Formula & Space group & Case & Functional & Cubic forces at classical thermal displacements percent of harmonic & Four phonon percent of heat carrying phonons scattering & Tunnelling percent of conductivity \\
\hline
orthorhombic BaSrMgAsP & Cmc2$_{1}$, no. 36 & temperature: 300 K & r2SCAN+rVV10 & 18 & 4 & 3 \\
hexagonal InAl$_{11}$O$_{17}$ & P6$_{3}$/mmc, no. 194 & temperature: 300 K & r²SCAN & 12 & 12 & 13 \\
aluminogermanate sodalite Li$_{4}$Al$_{3}$Ge$_{3}$O$_{12}$I & - & temperature: 300 K & r²SCAN & 16 & 6 & 9 \\
cubic Ga$_{4}$Sb$_{3}$As & P-43m, no. 215 & temperature: 600 K & r2SCAN+rVV10 & 24 & 23 & 2 \\
4H-SiC & P6$_{3}$mc, no. 186 & temperature: 300 K & r²SCAN & 10 & 1 & 0.00 \\
KGeON & Pca21 & at 600 K & r²SCAN & 23 & 18 & 18 \\
BiPtAlO6 & P-31c & at 600 K & r²SCAN & 20 & 5 & 5 \\
trigonal MgMnTeO$_{6}$ & P-31c, no. 163 & temperature: 300 K & r2SCAN+U & 12 & 4 & 2 \\
In7GeIrO8 & F-43m & at 300 K & r²SCAN & 17 & 11 & 7 \\
tetragonal HfTi$_{2}$Ni$_{4}$Sb$_{4}$ & I-42m, no. 121 & temperature: 600 K & r²SCAN & 19 & 4 & 4 \\
tetragonal TlSe & - & temperature: 300 K & r2SCAN+rVV10 & 24 & 33 & 14 \\
Ti4GeSi3 & P21/m & at 600 K & r²SCAN & 19 & 4 & 4 \\